Q: What does MACE-MPA-0 (machine-learned potential) give for tetragonal Pd3Ag (I4/mmm)?
A: The elastic tensor component C44 is 64.88 GPa and the isotropic Poisson ratio (VRH) is 0.349.

Q: What does PBEsol give for gamma-germanium nitride (Fd-3m)?
A: The density ρ is 6.520 g/cm³, the average nearest-neighbour interatomic distance is 1.925 Å, the length of lattice vector a is 8.233 Å and the shortest Ge–X distance (X any atom) is 1.898 Å.
When it is measured, the density is 6.57 g/cm³ (γ, spinel) and a = 8.213 Å (γ, spinel).

Q: What does PBE+U give for Au2MnO3 (Pmmn)?
A: The formation enthalpy is -0.77 eV/atom.

Task: estimate the LDA result for CsKNO8I (I-4m2).
Answer: volume per atom 17.0 Å3/atom

Q: What does PBE give for ZrCoBi (F-43m)?
A: The static dielectric constant κ is 30.6.

Task: estimate the PBE+D3(BJ) result for Mo2Se3Te (P3m1) (+2.4% biaxial strain in the (0001) plane, other dimensions held).
Answer: average nearest-neighbour interatomic distance 2.580 Å, shortest Te nearest-neighbour distance 2.715 Å and longest Te–neighbour distance in the first coordination sphere 2.715 Å

Task: estimate the PBEsol result for trigonal MgCd3S2Se2 (P3m1) (fixed MgZn3S2Se2 cell).
Answer: calculated energy gap 1.16 eV

Task: estimate the PBE result for rhombohedral Hf4ZrCN4 (R3m) (-1% biaxial strain parallel to (0001)).
Answer: ε⊥ (normal to the (0001) plane) 0.817 %